{"compound": "ordered In0.75Al0.25As", "space_group": "P-43m", "system": "Se on the As site, an ordered alloy", "method": "DD-RSH-CAM", "distance from the Se atom to its nearest neighbour, Al (charge +1) [Å]": 2.52, "displacement of the Se atom from the lattice site (charge +1) [Å]": 0.00}